Task: estimate the r2SCAN result for the ZrAg2Si2(114) surface (I4/mmm).
Answer: E_surf 0.9 J m-2

Task: estimate the r2SCAN result for the Pr3Si2(301) surface (P4/mbm).
Answer: E_surf 1.1 J m-2

Q: What does r2SCAN give for the Sc3Te(112) surface (Cmcm)?
A: The E_surf is 1.0 J m-2.

Task: estimate the r2SCAN result for the Mn3CoB4(20-1) surface (Pm).
Answer: E_surf 2.6 J m-2